supported W_4 cluster on bare AlN(10-10), lowest-energy 3D or upright configuration; r2SCAN+rVV10; minimum W–W distance within the cluster: 2.19 Å; minimum distance to surface N atoms: 2.06 Å; q_B(cluster): -0.05 e; Hirshfeld net spin population N↑ − N↓ of the cluster: 0.0 Bohr magnetons; cluster–substrate binding energy excluding the relaxation of the detached cluster (positive = bound): 7.83 eV
interstitial hydrogen near the SiO2/Si(001) heterointerface, 7.1 Å into the Si from interface 1, bonded to 2 Si at charge +1, bonded to 1 Si at charge -1; HSE06 (remark: one site in one model); net spin magnetic moment in charge state 0: 1 Bohr magnetons; d_min of the H atom (bond to Si, q = 0): 1.621 Å; IAO partial charge on H (charge state 0): -0.10 e; largest Hirshfeld-projected spin on any one atom, an Si atom, charge state 0: 0.22 Bohr magnetons
cubic Sc2O3 (Ia-3), Cl on O's site; HSE06; nearest-neighbor Cl-Sc distance (charge state +1): 2.36 Å; distance of the Cl atom from the lattice site, charge +1: 0.28 Å; nearest-neighbor Cl-Sc distance (charge state 0): 2.36 Å; distance of the Cl atom from the lattice site, charge 0: 0.30 Å; nearest-neighbor Cl-Sc distance (charge state -1): 2.37 Å; distance of the Cl atom from the lattice site, charge -1: 0.28 Å
gas-phase ion-pair formation e⁻ + GeCl(OMe) → Ge(OMe)⁺ + Cl⁻ + e⁻; r2SCAN-D4//ωB97X-D3(BJ) (remark: not checked against measurements); 0 K thermochemical limit for the reaction: 7.33 eV
decomposition of surface-bound W(OH)Cl4 to surface-bound WOCl4 and hydrogen adatom on W(110); r2SCAN+rVV10//rev-vdW-DF2 (remark: the same calculation in rev-vdW-DF2 missed its lab check); intrinsic activation energy of the surface step, from the adsorbed reactant: 0.81 eV
H2O adsorbed on (112)-oriented, Si-terminated tetragonal MoSi2 after prior adsorption of 7.3 O atoms/nm², slab cell with a surface area of 1.24 nm²; RPBE//rev-vdW-DF2 (remark: the same calculation in rev-vdW-DF2 missed its lab check on clean surfaces; the surface itself rearranges; the layer rearranges into a lower form than its reference; the layer has a lower arrangement that the search missed; may include a further rebuilding of the surface); chemisorption or physisorption energy (negative if bound): -0.32 eV; adsorption energy penalty vs. the clean surface (positive = weaker binding): -0.19 eV
CHOH(ads) → CH(ads) + OH(ads) on IrSi(011) with Si termination, axes b < a < c; rev-vdW-DF2 (remark: this method missed its lab check); intrinsic activation energy of the surface step, from the adsorbed reactant: 0.08 eV
interstitial O near the interface of amorphous HfO2 on amorphous InGaZn4O7, 7.1 Å into the amorphous InGaZn4O7 from interface 1, bonded to 1 In + 1 O + 1 Zn at charge 0, bonded to 1 Ga + 1 In + 1 Zn at charge -2, Fermi level at the VBM of amorphous InGaZn4O7, against O2 molecules; HSE06 (remark: one site in one model; the defect moves or rebonds away from this site; not converged with the cell's size; not checked against measurements); E^f (q = -2): 4.25 eV
gaseous diethylselenium (SeEt2), C atom (bonded to 2 H, C and Se; one of 2 alike), free molecule; r2SCAN ΔSCF on r2SCAN+rVV10 geometries (remark: its lab check passed, but lacked some of these elements); C 1s XPS binding energy on the vacuum scale with single-line experimental calibration: 290.85 eV; E_B(C 1s) − E_B(C 1s of C bonded to 4 H in gas-phase CH4): 0.01 eV; C 1s XPS shift due to initial-state effects, relative to C with 4 bonded H neighbors in CH4 vapor: 1.29 eV; C 1s final-state shift (screening part only) vs. C bonded to 4 H in CH4(g): -1.28 eV
gaseous Zn(OMe), name: methoxozinc; ωB97X-D3(BJ); zero-point energy: 1.108 eV; smallest harmonic wavenumber: 88 cm⁻¹; highest normal-mode frequency (harmonic): 3071 cm⁻¹
amorphous mixed oxide of indium, gallium and zinc in the atomic proportions 4:2:3, In atom (bonded to 5 O; 3.23 Å from the defect) at an O vacancy holding one H (charge +1; as H on metal; the missing O was bonded to 1 In, 1 Ga and 1 Zn; nearest metals Ga at 1.8 Å, In at 2.1 Å, Zn at 2.4 Å, In at 3.2 Å and Zn at 3.3 Å); r²SCAN (remark: such values missed their lab check, which had only other elements; a learned potential made the glass; the sign means little, as η is near 1); quadrupole coupling constant C_Q of ¹¹⁵In: -135 MHz; asymmetry parameter η of the electric field gradient tensor: 0.98
amorphous Si3N4 surface with 4.3 NH2 nm⁻² and 4.3 NH nm⁻², reaction Ru(chd)(CO)3 → Ru(chd)(CO)2* + CO (Ru(chd)(CO)3 = tricarbonyl(1,3-cyclohexadiene)ruthenium), 10 Pa gas pressure, 1.16 nm² cell; transition-state theory on ωB97M-V//r2SCAN+rVV10 (remark: r2SCAN+rVV10 missed its lab check on sticking probabilities; its edge-sharing tetrahedra may be unusually reactive; one patch of a glass that a learned potential made; the slab has a lower form); Arrhenius E_a of the reaction from the adsorbed state at 250 °C: 1.61 eV; log10 of the rate constant from the adsorbed state in s⁻¹ at 250 °C: -2.3; log10 k_r (reverse reaction, k_r in s⁻¹) at 250 °C: 4.4; log10 γ (γ = reaction probability per collision) at 250 °C: -12.8
neutral complex [Hf(C3H2O4)(OH)2(H2O)3] in water, distorted pentagonal bipyramidal, singlet, ligand bound by 2 carboxyl O; ligand, in any protonation state: malonate; B3LYP-D4/C-PCM with no outer waters; highest vibrational wavenumber in the harmonic approximation: 3838 cm⁻¹
amorphous InGaZnO4, Ga atom (neighbours O at 1.78, 1.85 and 1.89 Å; nearest metal Ga at 3.00 Å; 1.9 Å from the defect) with the most spin in its sphere at an O vacancy (charge +1; the missing O was bonded to 1 In, 1 Ga and 2 Zn; nearest metals Ga at 1.9 Å, Zn at 2.2 Å, Zn at 2.3 Å, In at 2.5 Å and Zn at 3.3 Å); LAK on r2SCAN geometries (remark: a learned potential made the glass; it may ionize in a larger cell; this form is never the stable one in HSE06); s contribution to the local spin moment in the PAW sphere: 0.087 electrons; atomic p spin population (PAW sphere): 0.091 electrons; net spin of d character in the atom's projector augmented-wave sphere: 0.007 electrons
In2O3 in the amorphous phase, O atom (bonded to 4 In; 3.04 Å from the defect) at an O vacancy (charge 0; the missing O was bonded to 3 In; nearest metals In at 1.7 Å, In at 2.1 Å, In at 2.3 Å, In at 3.3 Å and In at 4.0 Å); r²SCAN (remark: not checked against measurements; a learned potential made the glass; the structure isn't a minimum in HSE06; it may ionize in a larger cell; with the core hole its sign may differ); initial-state chemical shift of the O 1s binding energy from its mean in the defect-free film: 0.09 eV; initial-state O 1s core-level shift (CLS) from the same atom's binding energy in the pristine structure: -0.02 eV
Ti_4 cluster on monolayer WS2, without surface reaction; PBEsol (remark: the same calculation in r2SCAN+rVV10 missed its lab check); energy of the heaped or upright form less the flat-lying form: 0.22 eV
Al(N(CH3)3) adsorbed on Rh(111) precovered with 11.9 AlF per nm², slab cell with a surface area of 1.01 nm²; optB88-vdW//rev-vdW-DF2 (remark: the same calculation in rev-vdW-DF2 missed its lab check on clean surfaces; the layer rearranges into a higher form than its reference, and a lower one may exist; the search may have missed a lower arrangement of the layer); formation energy (reference phases: Al(s), CH4(g), NH3(g), H2(g)): 3.21 eV; adsorption energy penalty vs. the clean surface (positive = weaker binding): 3.45 eV
clean Ni(111), ordered monolayer of the thiol C4H10S (R-SH → RS* + ½ H2, R = butyl), areal density 5.5 nm⁻², 2-molecule supercell; rev-vdW-DF2 (remark: this kind of calculation missed its lab check; such tilts were far too large); average tilt of the tails away from the perpendicular to the surface: 22 degrees
gas-phase reaction GaMe2(NEtMe) → GaHMe2 + MeN=CHMe; ωB97M-V//PBE0-D3(BJ) (remark: not checked against measurements); single-step barrier height in enthalpy at 298 K: 149.8 kJ/mol; one-step Gibbs energy of the transition state relative to the reactants at 298 K and 1 bar: 155 kJ/mol; one-step Gibbs energy of the transition state relative to the reactants at 500 K and 1 bar: 156 kJ/mol; one-step Gibbs energy of the transition state relative to the reactants at 700 K and 1 bar: 157 kJ/mol
V-doped 2H-WSe2 (P63/mmc) with 3.12% of W sites substituted (5.0×10²⁰ cm⁻³), layered crystal in bulk form, neutral dopant superlattice, r2SCAN+rVV10 cell parameters of the undoped host, SOC excluded; TASK on r2SCAN+rVV10 geometries (remark: not checked against measurements; the sampled k-points may miss some valleys); height of the valence-band maximum (VBM) above the Fermi energy: 0.220 eV; E_C − E_F: 1.561 eV
gaseous Bi(NMe2), name: (dimethylamido)bismuth; ωB97M-V//ωB97X-D3(BJ) (remark: not checked against measurements); VDE of the anion: 1.13 eV
wurtzite AlN co-doped with In (12.5% of cation sites) and Y (12.5% of cation sites), cell and ions relaxed to zero stress, single Al36In6Y6N48 SQS cell; HSE06 (remark: the same calculation in r2SCAN+rVV10 missed its lab check); electromechanical coupling coefficient k_t²: 9.1 %
gas-phase dissociation c-C4F7⁻ → C4F6 (SMILES FC1(F)[C]C(F)(F)C1(F)F) + F⁻, parent molecule: heptafluorocyclobutyl radical; ωB97M-V//ωB97X-D3(BJ) (remark: not checked against measurements); dissociation energy at 0 K: 5.09 eV
tetragonal P42/nmc phase of ZrO2 with Al (3.12% of cation sites) and Y (3.12% of cation sites), charge-balanced by vacancies on 1.56% of the O sublattice, cell and ions relaxed to zero stress, single Zr30AlYO63 SQS cell; PBEsol (remark: not checked against measurements); average ion-clamped dielectric constant ε_∞: 5.46
Ga2O3 in the amorphous phase, Ga atom (bonded to 5 O; 2.99 Å from the defect) at interstitial H (charge +1; as a hydroxyl; nearest metals Ga at 2.2 Å, Ga at 2.3 Å, Ga at 2.6 Å, Ga at 2.9 Å and Ga at 2.9 Å); HSE06 on r2SCAN geometries (remark: such values missed their lab check; a learned potential made the glass; includes a lasting rearrangement of the glass); gallium-71 quadrupolar coupling C_Q: -21.2 MHz
C2H5(ads) → CH3(ads) + CH2(ads) on PtSi(011) with Si termination, axes b < a < c; rev-vdW-DF2 (remark: this method missed its lab check); intrinsic activation energy of the surface step, from the adsorbed reactant: 2.59 eV
amorphous Al2O3 with 7.2 OH per nm², Al atom (bonded to 2 C and Cl, and to O of the surface) of intact adsorbed AlMe2Cl, coverage 0.90 per nm²; r2SCAN ΔSCF on r2SCAN+rVV10 geometries (remark: not checked against measurements; one small patch, and a learned potential made the glass; the surface is metastable, as it has a lower form; a bond of the surface opens); Al 2p3/2 binding energy shift relative to Al bonded to 2 C and Cl in gas-phase AlMe2Cl: -1.99 eV; initial-state part of the Al 2p3/2 shift (relative to Al bonded to 2 C and Cl in gaseous AlMe2Cl): -1.05 eV; final-state (screening) part of the Al 2p3/2 shift (relative to Al bonded to 2 C and Cl in gaseous AlMe2Cl): -0.94 eV
gas-phase reaction Hf(MeCp)(OMe)3 → Hf(MeCp)(OMe)2 + OMe; ωB97M-V//PBE0-D3(BJ) (remark: not checked against measurements); DH_298 (bond dissociation enthalpy): 463.7 kJ/mol; Δ_rG (298 K, 1 bar): 410 kJ/mol; Δ_rG (500 K, 1 bar): 371 kJ/mol; Δ_rG (700 K, 1 bar): 333 kJ/mol
gaseous BF3(PMe3)⁺, doublet, in loosely held pieces, cation of: trifluoro(trimethylphosphine)boron; ωB97X-D3(BJ); shortest boron–fluorine distance: 1.302 Å; d(B–P): 3.803 Å
SiHN(C(CH3)(NCH(CH3)2))(CH(CH3)2) adsorbed on Ni-terminated δ-Ni2Si(100) (axes b < a < c); rev-vdW-DF2 (remark: this method missed its lab check); energy of formation from CH4(g), NH3(g), SiH4(g) and H2(g): 3.93 eV
zirconia (No. 29), zirconium-site calcium, growth conditions chosen to minimise the dopant's formation energy, chemical potentials of -5.67 eV (Ca) and -8.99 eV (Zr) referenced to the elements; r2SCAN with HSE06 band edges + a polaron self-interaction correction (remark: not checked against measurements); ΔE_f(q = -1) with the Fermi energy at the VBM: 4.36 eV
Si2H6 on hydroxylated anatase TiO2(001) with 4.7 terminal OH per nm², coverage 0.78 per nm², reacted: split into SiH4 (unbound) and SiH2 (on O), 1 Si-Si and 1 Si-H bonds opened and 1 Si-H bond formed; r2SCAN+rVV10 (remark: not checked against measurements; electrons probably enter the slab's conduction band, so it's sensitive to the cell and method; the real surface's reconstruction is left out; other products may be lower); E_ads for reactive adsorption from the gas phase (negative if exothermic): -1.94 eV